First-principles data

Compound & Symmetry & System & Method & Density of states within about 0.4 eV of the Fermi energy [states/eV per atom] \\
\hline
Ga6LaCa2 & P-31m & - & DFT (LDA) & 0.484 \\
Cu3PdLa2Ge4 & P-4m2 & neutral vacancy on the Cu sublattice (VCu) (5-fold site), 30-atom supercell & r2SCAN+SOC & 0.439 \\
PtNiAl3 & P3m1 & Pb substituting for Pt (site 2 of 3), 1 in 12 & MS2 & 0.228 \\
Mg2ZrPt3 & P4/mmm & Hf substituting for Zr, 1 in 4 & LAK & 0.464 \\